Compound, Case, Method, Remark, Result
amorphous SiO2 film surface carrying 4.1 fluorine atoms per nm², "etch step (*O)3SiF + Cl(g) → (*O)2SiClF + *O• (Cl• breaking the Si-O back bond, from the Si side), Si site, starting bonds (Å): F 1.56, O 1.61, O 1.62, O 1.63, cell 1.45 nm²", RPBE//r2SCAN+rVV10, "not checked against measurements; one patch of a glass that a learned potential made; one site of one small amorphous model; the surface is metastable, as it has a lower form; without the halogen atom's spin-orbit coupling", "adsorption energy of the unreacted molecule (negative = exothermic) 0.26 eV; ΔE_rxn (separated reactants → product) 0.57 eV; ΔE_rxn (separated reactants → product, most favourable site found) -0.08 eV"
ClF3 on an aminated monoclinic HfO2(001) slab with 3.8 bridging NH2 and 3.8 bridging OH per nm², "adsorbed as the whole molecule, 0.95 per square nanometre", r2SCAN+rVV10, "the surface is metastable, as it has a lower form; at best metastable, as a reacted form is lower in r2SCAN+rVV10", E_def(surface) 0.51 eV; ΔE_def of the adsorbate 0.38 eV; E_int between the deformed adsorbate and surface -1.77 eV; nonlocal correlation contribution to the adsorption energy (dispersion) -0.29 eV; adsorption ΔZPE 0.02 eV; highest harmonic wavenumber of the adsorbate 627 cm^-1